Relaxed structures from a DFT study of a free-standing (100) film of 6 cation layers cut from antipolar orthorhombic (Pbca) Hf0.5Zr0.5O2; indexed on a 10.0 × 5.2 × 5.1 Å cell, Hf and Zr in alternate planes, with 1 HF taken up on each face per 27 Å² cell

They can include metastable forms, forms that only their symmetry keeps from distorting, and reference structures, such as a clean host or a free molecule. Many lattices were held, and may come from another functional. Learned potentials proposed many of the starting structures, and made any amorphous part.

A film (2 F, 2 H, 6 Hf, 24 O and 6 Zr atoms), relaxed in r2SCAN+rVV10:
40
Lattice="5.0634 0 0 0 5.2385 0 0 0 29.7" pbc="T T F"
F 4.094 1.696 6.988
H 4.29 5.213 7.06
O 4.689 4.545 7.642
O 2.145 3.659 7.691
Zr 3.739 2.869 8.524
Hf 1.274 4.985 8.847
O 2.549 1.246 9.526
O 0.022 1.38 9.621
O 0.027 3.874 10.041
O 2.549 3.956 10.184
Zr 3.842 0.201 11.006
Hf 1.296 2.41 10.987
O 0.694 0.641 11.945
O 3.18 1.951 11.934
O 0.673 3.271 12.727
O 3.222 4.594 12.79
Zr 3.834 2.785 13.694
Hf 1.315 5.027 13.701
O 0.022 1.223 14.615
O 2.529 1.344 14.625
O 2.549 3.842 15.091
O 0.043 3.963 15.08
Zr 3.801 0.165 16.011
Hf 1.256 2.408 16.005
O 4.413 1.975 16.916
O 1.898 0.651 16.978
O 1.879 3.26 17.761
O 4.455 4.57 17.771
Zr 3.794 2.82 18.699
Hf 1.277 5.028 18.719
O 0.022 1.334 19.523
O 2.545 1.255 19.662
O 2.551 4 20.089
O 0.025 3.864 20.173
Hf 1.299 2.366 20.857
Zr 3.9 0.25 21.181
O 0.423 1.048 22.017
O 2.941 1.917 22.069
H 3.354 2.592 22.635
F 3.595 4.293 22.712

A film (2 F, 2 H, 6 Hf, 24 O and 6 Zr atoms), relaxed in r2SCAN+rVV10:
40
Lattice="5.0634 0 0 0 5.2385 0 0 0 29.7" pbc="T T F"
F 1.58 0.902 7.012
H 1.691 2.691 7.016
O 2.071 3.335 7.632
O 4.613 4.28 7.688
Hf 1.201 5.001 8.56
Zr 3.806 2.873 8.758
O 0.019 1.367 9.502
O 2.522 1.206 9.603
O 2.542 3.95 10.012
O 0.032 3.889 10.141
Zr 3.814 0.19 10.97
Hf 1.305 2.404 10.967
O 0.652 0.687 11.927
O 3.198 2 11.898
O 0.691 3.283 12.731
O 3.182 4.61 12.728
Zr 3.832 2.805 13.671
Hf 1.297 5.05 13.669
O 0.009 1.249 14.596
O 2.521 1.369 14.593
O 2.543 3.874 15.057
O 0.029 3.996 15.058
Zr 3.789 0.195 15.99
Hf 1.249 2.438 15.974
O 4.405 2.007 16.891
O 1.888 0.684 16.952
O 1.871 3.292 17.73
O 4.445 4.601 17.749
Zr 3.784 2.848 18.674
Hf 1.267 5.057 18.693
O 0.012 1.363 19.498
O 2.535 1.284 19.637
O 0.016 3.893 20.149
O 2.541 4.027 20.062
Hf 1.289 2.394 20.833
Zr 3.89 0.276 21.156
O 0.413 1.074 21.992
O 2.932 1.945 22.044
H 3.342 2.616 22.614
F 3.581 4.321 22.688

A film (2 F, 2 H, 6 Hf, 24 O and 6 Zr atoms), relaxed in r2SCAN+rVV10:
40
Lattice="5.0634 0 0 0 5.2385 0 0 0 29.6" pbc="T T F"
F 1.548 0.9 6.991
H 1.67 2.684 6.996
O 2.054 3.33 7.608
O 4.593 4.272 7.668
Hf 1.183 4.993 8.537
Zr 3.788 2.865 8.737
O 0.001 1.36 9.481
O 2.503 1.198 9.578
O 2.524 3.943 9.989
O 0.015 3.882 10.119
Zr 3.797 0.183 10.946
Hf 1.287 2.397 10.943
O 0.634 0.681 11.906
O 3.181 1.995 11.868
O 0.674 3.278 12.708
O 3.163 4.606 12.702
Zr 3.816 2.798 13.639
Hf 1.276 5.044 13.649
O 5.049 1.244 14.575
O 2.505 1.365 14.56
O 2.527 3.863 15.024
O 0.008 3.984 15.038
Hf 1.237 2.425 15.949
Zr 3.76 0.178 15.959
O 1.839 0.659 16.89
O 4.413 1.987 16.896
O 1.88 3.301 17.692
O 4.396 4.616 17.73
Zr 3.781 2.802 18.652
Hf 1.227 5.016 18.655
O 2.5 1.262 19.479
O 5.054 1.324 19.61
O 0.011 3.818 20.019
O 2.513 3.98 20.12
Zr 3.79 0.247 20.861
Hf 1.33 2.375 21.061
O 2.986 1.656 21.929
O 0.463 0.708 21.988
H 0.842 0.068 22.609
F 0.946 3.511 22.609
